Calculated properties

With HSE06, we obtain for interstitial hydrogen near the interface between SiO2 and Si(110) (interface 1, 2.2 Å deep in Si, 2 bonded Si neighbours when charged +1, 1 when charged -1) (remark: one site in one model; one charge is only metastable; this method missed its lab check) a trap energy ET − EV for the +1/0 transition, referenced to the Si valence band of 1.25 eV, a CTL (+1/0) depth below the Si CBM of -0.12 eV, a (+1/0) charge transition level above the VBM of amorphous SiO2 of 4.79 eV and a depth of the (+1/0) defect level below the conduction band edge of amorphous SiO2 of 2.68 eV.
With HSE06, we obtain for Si dangling bond with two N and one O back bonds near the Si(001)/Si4O5N2 interface (1.9 Å into the a-Si4O5N2 from interface 1) (remark: one site in one model; this method missed its lab check) a trap energy ET − EV for the +1/0 transition, referenced to the Si valence band of 1.13 eV.
Calculations on V_O defect in the interface region of HfO2 on Si(001) (1.0 Å into the amorphous HfO2 from interface 2, the lower (001) face of Si against HfO2, at a site bonded to 1 Hf + 1 Si) with HSE06 (remark: one site in one model; this method missed its lab check) yield a trap energy ET − EV for the +1/0 transition, referenced to the Si valence band of 0.04 eV, a CTL (+1/0) depth below the Si CBM of 1.09 eV, a (+1/0) charge transition level above the VBM of amorphous HfO2 of 2.87 eV and a depth of the (+1/0) defect level below the conduction band edge of amorphous HfO2 of 2.68 eV.
With HISS, we obtain for an O vacancy near the interface of HfO2/SiO2 on Si(110) (1.5 Å into the amorphous HfO2 from interface 2, the first interface of SiO2 with HfO2, at a site bonded to 3 Hf) (remark: one site in one model; the same calculation in HSE06 missed its lab check) a trap energy ET − EV for the +1/0 transition, referenced to the Si valence band of 0.96 eV.
With HISS, we obtain for interstitial H near the interface of Hf0.5Zr0.5O2/SiO2 on Si(001) (4.8 Å into the amorphous Hf0.5Zr0.5O2 from interface 2, the first interface of SiO2 with Hf0.5Zr0.5O2, bonded to 1 O at charge +1, bonded to 1 Hf + 2 Zr at charge -1) (remark: one site in one model; one charge is only metastable; the H stays a proton, with its electrons on the stack's own atoms; the same calculation in HSE06 missed its lab check) a trap energy ET − EV for the 0/-1 transition, referenced to the Si valence band of -0.61 eV.
With HSE06, we obtain for interstitial hydrogen near the interface between Si3N4 and Si(001) (0.3 Å into the Si from interface 2, bonded to 1 N at charge +1, bonded to 1 N at charge -1) (remark: one site in one model; one charge is only metastable; the H stays a proton, with its electrons on the stack's own atoms; this method missed its lab check) a trap energy ET − EV for the 0/-1 transition, referenced to the Si valence band of 1.19 eV, a CTL (0/-1) depth below the Si CBM of -0.07 eV, a (0/-1) charge transition level above the VBM of amorphous Si3N4 of 2.63 eV and a depth of the (0/-1) defect level below the conduction band edge of amorphous Si3N4 of 1.82 eV.
With HSE06, we obtain for interstitial hydrogen near the interface between Al2O3 and Si(001) (0.2 Å into the Si from interface 2, the lower (001) face of Si against Al2O3, bonded to 1 O at charge +1, bonded to 1 Si at charge -1) (remark: one site in one model; not converged with the cell's size; its depth differs with its charge; this method missed its lab check) a trap energy ET − EV for the +1/-1 transition, referenced to the Si valence band of 0.59 eV, a CTL (+1/-1) depth below the Si CBM of 0.54 eV, a (+1/-1) charge transition level above the VBM of amorphous Al2O3 of 4.01 eV and a depth of the (+1/-1) defect level below the conduction band edge of amorphous Al2O3 of 1.42 eV.
Calculations on interstitial H near the interfaces of the ZrO2/SiO2/Si(001) structure (d = 6.5 Å into Si from interface 1, upper SiO2/Si(001) face, 2-fold Si coordination for q = +1, 1-fold for q = -1) with HISS (remark: one site in one model; its depth differs with its charge; the same calculation in HSE06 missed its lab check) yield a trap energy ET − EV for the +1/-1 transition, referenced to the Si valence band of 1.07 eV.